Simulation summary

- rhombohedral GaIn₃O₆ (R3̄, No. 148), ordered R3̄ structure with 12% unlike-atom pairs: r²SCAN (remark: doubtful: it includes the strain energy of another functional's geometry) energy relative to the R3 ordering 9.046 meV per atom
- rhombohedral Ga₃InO₆ (R3̄, No. 148), ordered R3̄ structure with 50% unlike-atom pairs: rSCAN (remark: doubtful: it includes the strain energy of another functional's geometry) energy relative to the R3 ordering 10.11 meV per atom
- rhombohedral Al₂GaInO₆ (R32, No. 155), ordered R32 structure with 0% unlike-atom pairs: GGA-PBE (remark: doubtful: it includes the strain energy of another functional's geometry) energy relative to the R3 ordering 1.257 meV per atom
- rhombohedral Al₃GaO₆ (R3̄, No. 148), ordered R3̄ structure with 12% unlike-atom pairs: GGA-PBEsol energy relative to the R3 ordering 1.297 meV per atom
- rhombohedral Ti₂MnCdO₆ (R3̄, No. 148), ordered R3̄ structure with 100% unlike-atom pairs: PBE+rVV10L+U (remark: doubtful: it includes the strain energy of another functional's geometry) energy relative to the R3 ordering 3.084 meV per atom
- rhombohedral NbNa₂SbO₆ (R3̄, No. 148), ordered R3̄ structure with 0% unlike-atom pairs: MACE-MPA-0 (machine-learned potential) energy relative to the R3 ordering -35.32 meV per atom
- rhombohedral V₂InTlO₆ (R3̄, No. 148), ordered R3̄ structure with 100% unlike-atom pairs: optB86b-vdW (remark: doubtful: it includes the strain energy of another functional's geometry) energy relative to the R3 ordering 9.706 meV per atom
- rhombohedral TaNbLi₂O₆ (R3̄, No. 148), ordered R3̄ structure with 0% unlike-atom pairs: revPBE (remark: doubtful: it includes the strain energy of another functional's geometry) energy relative to the R3 ordering -1.617 meV per atom
- ScGa2AlO6 (R-3), R-3 order with 100% unlike pairs: LDA (remark: doubtful: it includes the strain energy of another functional's geometry) energy relative to the R3 ordering 12.48 meV per atom
- rhombohedral Al₂GaScO₆ (R32, No. 155), ordered R32 structure with 75% unlike-atom pairs: GGA-PBEsol energy relative to the R3 ordering 2.086 meV per atom